Simulation summary

* YInO3 [P63cm], Sb substituting for In, 1 in 6: HSE (remark: doubtful: it includes the strain energy of another functional's geometry) substitution energy E_sub 2.11 eV
* orthorhombic La2Ir2Cu (100) [Immm, no. 71], thickness t = 4.3 Å: GGA-PBEsol (remark: doubtful) N(E) within ~0.2 eV of E_F 0.711 states/eV per atom
* orthorhombic CsO4I (001), thickness t = 14.4 Å: HSE electron affinity 3.72 eV
* rhombohedral V2ZnN [R-3m, no. 166]: GGA-PBEsol heat of formation -0.76 eV/atom
* Hf3ZrC4 [P4/mmm], neutral Zr vacancy, 32-atom cell, from the pure elements: HSE (remark: doubtful: it includes the strain energy of another functional's geometry) E_f 10.44 eV
* cubic TiNbMnRu (110) [F-43m, no. 216], thickness t = 8.6 Å: PET-OMat-S (machine-learned potential) surface formation energy 2.47 J m⁻²
* orthorhombic BiAsSe [Pnma, no. 62], tin substitutional on arsenic (Sn(As)), 1/8 substitution: r²SCAN substitution energy E_sub 0.44 eV
* Ba3NiGe2O8 [P-3m1], Al substituting for Ge, 1 in 4: r²SCAN a 5.681 Å, lattice constant c 7.364 Å, avg. dopant–NN distance (4 neighbors) 1.764 Å, per-atom volume change ΔV/V_0 -0.865 %
* monoclinic VHf2NbC4 (010) [C2/m, no. 12], thickness t = 4.7 Å: GAM N(E) within ~0.2 eV of E_F 0.520 states/eV per atom
* tetragonal FeCo4Ga5 (101) [P4/mmm, no. 123], thickness t = 11.1 Å: GGA-PBEsol net magnetic moment μ 0.23 μB/atom
* orthorhombic InGaSe2 [Pmma, no. 51], sheet, 2 monolayers: rVV10 harmonic average of the effective mass of holes over crystal directions 1.733 m₀
* orthorhombic Ca2MgTe2S [Immm, no. 71]: r²SCAN theoretical energy band gap 2.40 eV